First-principles data

| Formula | Space group | Functional | Average QTAIM charge of Sc [e] | Average QTAIM charge of Ge [e] | Average QTAIM charge of S [e] |
|---|---|---|---|---|---|
| Sc6GeS3 | P2_1/m | DFT-r2SCAN | 1.27 | -2.20 | -1.80 |